Simulation summary

- diffusion of the Si vacancy along the coincidence interface of tetragonal MoSi2(110) with β-Si3N4(0001), matched at 3:1 surface cells, rotated by 29.9°, Si3N4 strained by 3.1% and 2.8%: RPBE (remark: the same calculation in r2SCAN missed its lab check; an idealized interface) segregation energy from the same defect in bulk MoSi2 (negative if bound) -0.11 eV
- the reaction CHOH* → HCO* + H* on Al/Ru-terminated RuAl(110): harmonic transition-state theory on optB88-vdW//rev-vdW-DF2 (remark: the same calculation in rev-vdW-DF2 missed its lab check on barriers; further bonds break past the saddle) log10 of the forward rate constant in s⁻¹ (200 °C) 7.2, log10 of the forward rate constant in s⁻¹ (300 °C) 8.3, log10 of the forward rate constant in s⁻¹ (400 °C) 9.1, log10 of the backward rate constant in s⁻¹ (300 °C, per site at unit coverages) -0.1
- the gas-phase reaction Ru(tmm)(CO)2 + C6H5OH → RuH(OC6H5)(tmm)(CO)2, second reactant: a molecular model of a phenolic hydroxyl; surface modeled: an oxidised carbon mask, or a resist; tmm: trimethylenemethane: transition-state theory with Eckart tunneling on PBE0-D3(BJ)//ωB97X-D3(BJ) (remark: not checked against measurements; in ωB97M-V at 300 °C it's limited by the product's own Gibbs energy, so only an upper bound; a species has a lower, rearranged form; a lower saddle may exist; needs a change of spin, so may be far slower; the path was sought to a higher form of the product, so it may be slower; a species is a high-lying triplet, not what would really form) log10 of the rate constant in cm³ molecule⁻¹ s⁻¹ (100 °C, singlet path, high-pressure limit) -32.2, log10 of the rate constant in cm³ molecule⁻¹ s⁻¹ (200 °C, singlet path, high-pressure limit) -28.4, log10 of the rate constant in cm³ molecule⁻¹ s⁻¹ (300 °C, singlet path, high-pressure limit) -25.8, log10 of the rate constant in cm³ molecule⁻¹ s⁻¹ (400 °C, singlet path, high-pressure limit) -24.0
- cristobalite-like GeSe2 (I-42d), substitutional Mn impurity at the Ge site, best-case growth conditions for incorporation, μ_Mn = -1.79 eV and μ_Ge = -0.51 eV with the elemental standard states as zero: r²SCAN+rVV10 with HSE06 band edges (remark: an unsure finite-size correction; not checked against measurements) formation energy with Fermi level at valence band top (charge -4) 8.75 eV
- HfZrO4 (Pc), Y on Zr's site next to interstitial H, polar orthorhombic phase, Hf and Zr in alternate (001) planes, charge -1, spin 1/2, about C1 symmetry, nucleus: Zr with 7 O at 2.11 to 2.28 Å and 1 H at 2.50 Å, with the most spin: r²SCAN on HSE06 geometries (remark: hardly checked against measurements for such a metal; this charge is never the stable one; much of the isotropic part may be the PAW potential's error; the isotropic part is numerically unsure by about 3 MHz; the orbital term is left out, and may be large; the isotropic part lacks core polarization; in a test radical the isotropic part was over 25% off the all-electron value) isotropic ⁹¹Zr hyperfine coupling a 34.0 MHz
- zinc blende InP, substitutional Mn impurity at the In site, spin-polarized, total moment 4 μB at charge state 0 and 5 μB at charge state -1: HISS (remark: from an extrapolated curve; such barriers missed their lab check, and real ones can be far lower) classical capture barrier from the configuration-coordinate curves (hole capture at charge -1) 0.03 eV, Marcus capture barrier (hole capture at charge -1) 0.02 eV
- gaseous BMe2(NMe2), name: (dimethylamino)dimethylborane: binary-encounter-Bethe (BEB) theory on Hartree-Fock orbitals with an ωB97M-V threshold (remark: this method missed its lab check) peak total electron-impact ionization cross section 15.4 Å²
- α-cristobalite SiO2(101) surface with 4.9 Cl atoms per nm², C atom (in CH3; bonded to 3 H, and to Si of the surface) of reacted AlMe3 (split into C2H6AlCl (with Cl from the slab, with no bond to the surface) and CH3 (on Si)), surface coverage 0.61 nm⁻²: PBEsol ΔSCF on r²SCAN+rVV10 geometries (remark: its lab check passed, but had no case like this; other products may be lower) core-level C 1s binding energy (from the vacuum level of the adsorbate-free surface, calibrated to one measured line) 289.68 eV
- polar orthorhombic (Pca21) HfO2 with La on 12.5% of the cation sites and compensating vacancies on 3.12% of the O sites, with the dopants filling adjacent cation planes in turn, normal to the polar phase's b axis, stress-free, Hf28La4O62 cell, single domain, axis 1 the long one and 3 along the polarization as counted from fluorite: DFT-LDA (remark: not checked against measurements) elastic constant C44 80 GPa, elastic constant C55 72 GPa, elastic constant C66 96 GPa
- gas-phase reaction Ti(CH3)Cl3 + HCOOH → Ti(HCOO)Cl3 + CH4: ωB97X-D3(BJ) Ti-C distance (reacting bond in the first reactant) 2.01 Å, Ti-C Mayer bond order (reacting bond in the first reactant) 1.20, Hirshfeld charge on the Ti in the first reactant 0.45 e, H-O distance (reacting bond in the second reactant) 0.97 Å, H-O Mayer bond order (reacting bond in the second reactant) 0.95
- ordered PbZr0.5Ti0.5O3 (R3m), substitutional Hf impurity at the Ti site: HSE (remark: this charge state isn't settled) distance from the Hf atom to its nearest neighbour, O (charge +2) 1.97 Å, displacement of the Hf atom from the lattice site (charge +2) 0.05 Å
- wurtzite AlN (P63mc), substitutional Ni impurity at the Al site, -2 charge state with 1 unpaired spin, without phonon-carrier scattering, isotropic average: PBEsol (partly with r²SCAN force constants) + T-matrix and Boltzmann transport (remark: the same calculation in r2SCAN missed its lab check on dopants that give free carriers; the defect's scattering is probably a little low; leaves out scattering by the defect's spin or reorientation; sensitive to a small gap between the defect's levels) threshold defect concentration (lowering the lattice thermal conductivity at 300 K by 10%) 3e+18 cm⁻³, threshold defect concentration (lowering the lattice thermal conductivity at 300 K by 50%) 4.7e+19 cm⁻³
- TiC (Fm-3m), substitutional Ir impurity at the Ti site: RPBE on r²SCAN geometries (remark: not checked against measurements) solution energy (against bulk Ir and bulk Ti) 3.53 eV
- Zr at the Ru/TiN coincidence phase boundary, (0001) plane of Ru against the Ti-terminated (111) plane of TiN, one solute atom per 1.01 nm², with TiN strained 0.3% and 0.3% to fit a 16:13 surface-cell match at 13.9° rotation: RPBE (remark: the same calculation in r2SCAN missed its lab check; an idealized interface, with no sites tried inside the TiN; the conductor would break within itself first) Rice-Wang change in the work of separation per solute atom (negative if embrittling) (solute on the TiN fracture surface) 1.34 eV
- beta-Ga2O3 (C2/m), Pd on Ga's site, charge -1, spin 1, on the Ga site with 6 O at a mean 2.00 Å, about Cs symmetry, nucleus: Ga with 6 O at 1.95 to 2.10 Å, 3.1 Å from the atom with the most spin, mean of 2 alike: PBEsol on HSE06 geometries (remark: the isotropic part lacks core polarization) isotropic ⁶⁹Ga hyperfine coupling a -9.69 MHz, axial ⁶⁹Ga hyperfine coupling b (A∥ = a + 2b) 0.26 MHz
- InGaZnO4 (amorphous, surface OH: 6.9 nm⁻²), band of the In-O stretch of OH bonded to Ga and In (mixed with the bend of OH bonded to Ga and In; one mode per cell) at the reacting site before the step O-H* + O-AlCl2* → (O)2AlCl* + HCl (earlier: AlCl3 monomer binds at O-H and loses Cl as HCl), A_cell = 1.2 nm²: r²SCAN+rVV10 (remark: one small patch, and a learned potential made the glass; other bonds also changed, which the equation doesn't show) mean length of the stretching bonds 2.146 Å, Cartesian force constant between the bond's two atoms (along the bond) 7.2 eV/Å²
- S in place of one Mo atom 1.7 Å below the Si-terminated hexagonal MoSi2(10-11) surface, S relaxes off the site: rev-vdW-DF2 (remark: metastable, as the impurity lies lower away from the site) height of S above the clean surface's top atoms 0.31 Å, displacement of S from the lattice site 2.36 Å, distance from S to the nearest Si 2.14 Å, Bader charge of S -1.00 e, largest displacement of a host atom 0.93 Å
- TaBr5* → TaBr4* + Br* on H-precovered, Al-terminated Al3Ta(110) (17.2 H/nm²), lateral cell area: 1.4 nm²: optB88-vdW//rev-vdW-DF2 (remark: the same calculation in rev-vdW-DF2 missed its lab check on clean surfaces' barriers; the saddle has no imaginary mode on a rigid slab; the surface itself rearranges; the layer rearranges into a higher form than its reference, and a lower one may exist; the search may have missed a lower arrangement of the layer; may include a further rebuilding of the surface; any barrier to entering the layer is left out; the saddle is mainly another motion than the bond's breaking) energy of the transition state relative to the gas-phase reactant -1.19 eV
- reaction MoH2Cp2* + O* → MoH2(cyclo[CCHCHCHCH])(Cp)* + OH* on Mo(110) precovered with 6.8 O per nm², lateral cell area: 1.75 nm²: rev-vdW-DF2 zero-point correction to the forward barrier -0.09 eV
- Al7BN8 (Cm), substitutional Li impurity at the B site, ordered phase of the alloy: r²SCAN distance from the Li atom to its nearest neighbour, N (charge +4) 1.91 Å, displacement of the Li atom from the lattice site (charge +4) 1.18 Å, distance from the Li atom to its nearest neighbour, N (charge -1) 2.01 Å, displacement of the Li atom from the lattice site (charge -1) 0.24 Å, distance from the Li atom to its nearest neighbour, N (charge -2) 2.03 Å, displacement of the Li atom from the lattice site (charge -2) 0.07 Å
- aqueous-phase [Hf(C5H9NO2)(OH)4(H2O)], octahedral, singlet, ligand bound by 1 carboxyl O, protonated at amine N; ligand, in any protonation state: L-prolinate: ωB97M-V/SMD//B3LYP-D4 with no outer waters Wiberg bond order from Hf to the ligand's carboxyl O 0.35, lowest Wiberg bond order from Hf to hydroxide 0.75, highest Wiberg bond order from Hf to hydroxide 0.79, Wiberg bond order from Hf to water 0.28
- H3O⁺-assisted cleavage of the Si–N bond of Si(NH2)3-NHSiF3 (a Si3N4 model cluster) by HF in water, associative reaction path, 1 M etchant as a preformed complex, 3 added explicit waters: PBE0-D3(BJ)/SMD//B3LYP-D4 (remark: this method missed its lab check) Gibbs energy of the reactant complex relative to the separated reactants (25 °C) -33.6 kJ/mol, Gibbs energy of the first intermediate relative to the separated reactants (adduct, 25 °C) -62.5 kJ/mol, Gibbs energy of the second intermediate relative to the separated reactants (adduct, 25 °C) -105.7 kJ/mol, Gibbs energy of the third transition state relative to the separated reactants (Si-O forms, 25 °C) -76.6 kJ/mol, Gibbs energy of the third intermediate relative to the separated reactants (adduct, 25 °C) -92.1 kJ/mol, Gibbs energy of the fourth transition state relative to the separated reactants (4 H transfers, 25 °C) -88.6 kJ/mol
- Re atom dissolved interstitially in amorphous Ru46W28N26, geometry-optimized from the largest cavities, site average: PBEsol on r²SCAN geometries (remark: the same calculation in r2SCAN missed its lab check; a learned potential made the glass; an estimate, as the glass settled further at some sites; single hops understate the barrier to diffusion) solution energy at the easiest hop's saddle (against bulk Re) 2.35 eV
- Ge(100)-(2×1) with coadsorbed SH and H (one pair per dimer, all SH along one edge of the dimer row), band of the Ge-S stretch of SH bonded to Ge (3 modes per cell) at the reacting site before the step S-H* + Hf(NMe2)4 → S-Hf(NMe2)3* + HNMe2, A_cell = 1.3 nm²: rev-vdW-DF2 harmonic wavenumber (intensity-weighted mean) 357 cm-1